First-principles data

the aqueous cleavage of the Ti-O bond of TiF3-OTi(OH)3 (a cluster model of TiO2) by F⁻, 3 further explicit waters, etchant at 1 mol/L, a path on which the metal first binds the new group by ωB97M-V/SMD//B3LYP-D4 (remark: this method missed its lab check; includes the metal's uptake of water; the metal may hold too few waters; forms with a further bridge, which can be much lower, were left out) -> G_rel of the reactant complex (RC) at 25 °C, with the infinitely separated reactants set to zero -40.6 kJ mol⁻¹, ΔG‡(TS1) vs. separated reactants (Ti–F formation + H transfer, 25 °C) -16.5 kJ mol⁻¹, G_rel of the 1st intermediate (intact bond, new metal-bound group other than H2O, T = 25 °C, referenced to separated reactants) -74.7 kJ mol⁻¹, G(INT2) − G(separated reactants) at 25 °C (bond intact, new non-aqua ligand on the metal) -55.5 kJ mol⁻¹